Computed values

Formula, Space group, Theory, Result
RbLiHg2Cl6, R-3, r2SCAN+rVV10, (Vxx − Vyy)/Vzz at the Li site 0.00
Ag2Au3Zn8, C2/m, r2SCAN, (Vxx − Vyy)/Vzz at the Ag site 0.08
CrMn2Pt, P4/mmm, r2SCAN, (Vxx − Vyy)/Vzz at the Mn site 0.12
La8CoAu2, C2/m, r2SCAN, (Vxx − Vyy)/Vzz at the Co site 0.41; Au-site Vzz 19.3 ×10²¹ V/m²; (Vxx − Vyy)/Vzz at the Au site 0.50
MgRhIr2, Imma, r2SCAN, (Vxx − Vyy)/Vzz at the Rh site 0.87
Ag2Au3Zn2, Immm, r2SCAN, (Vxx − Vyy)/Vzz at the Ag site 0.33
ScRu2IrC, P4/mmm, r2SCAN, (Vxx − Vyy)/Vzz at the Ru site 0.32
Mg2Ir5AlB2, P4/mbm, r2SCAN, (Vxx − Vyy)/Vzz at the B site 0.22
Y2Sc6Zr, P6/mmm, r2SCAN, (Vxx − Vyy)/Vzz at the Zr site 0.20
LaPtZnGe2, I-4m2, r2SCAN, (Vxx − Vyy)/Vzz at the Ge site 0.17
YScPt2, Amm2, r2SCAN, (Vxx − Vyy)/Vzz at the Y site 0.07
Ba3Mg2Ga4, C2/m, r2SCAN, (Vxx − Vyy)/Vzz at the Mg site 0.53
Ti2VNiIr2Al2, P-4m2, r2SCAN, (Vxx − Vyy)/Vzz at the Ni site 0.60
Cs2K2IrO4, C2/m, r2SCAN, (Vxx − Vyy)/Vzz at the O site 0.11
RbMnAuS2, Cmme, r2SCAN+rVV10, (Vxx − Vyy)/Vzz at the Mn site 0.03
La9YIn2, P4/mmm, r2SCAN, (Vxx − Vyy)/Vzz at the Y site 0.00; (Vxx − Vyy)/Vzz at the In site 0.00
Co2Ir, Immm, r2SCAN, (Vxx − Vyy)/Vzz at the Co site 0.20; Ir-site Vzz -8.78 ×10²¹ V/m²; (Vxx − Vyy)/Vzz at the Ir site 0.47
Y3RuIr2In2Sn, Amm2, r2SCAN, (Vxx − Vyy)/Vzz at the Ru site 0.19; Ir-site Vzz 30.0 ×10²¹ V/m²; (Vxx − Vyy)/Vzz at the Ir site 0.28
MgTi2Ir5B2, P4/mbm, r2SCAN, (Vxx − Vyy)/Vzz at the B site 0.56
RhPt6Ga, Fmmm, r2SCAN, (Vxx − Vyy)/Vzz at the Rh site 0.14
Cs2OsI2Cl4, I4/mmm, r2SCAN+rVV10, (Vxx − Vyy)/Vzz at the Cs site 0.44; highest nuclear quadrupole resonance frequency of cesium 0.061 MHz; Os-site Vzz 33.7 ×10²¹ V/m²; (Vxx − Vyy)/Vzz at the Os site 0.17
PdAu2, C2/m, r2SCAN, (Vxx − Vyy)/Vzz at the Pd site 0.26
Co2Pt7, Fmmm, r2SCAN, (Vxx − Vyy)/Vzz at the Co site 0.02; magnitude of the Co quadrupole coupling constant 46.8 MHz
double perovskite LiLa2OsO6, -, r2SCAN, (Vxx − Vyy)/Vzz at the Li site 0.46